{"formula": "Rh4Al3", "sg": "R-3", "xc": "r²SCAN", "volume per atom [Å³/atom]": 13.4}
{"formula": "LuW2B4", "sg": "Immm", "xc": "r²SCAN", "total magnetic moment per atom [μ_B/atom]": 0.00}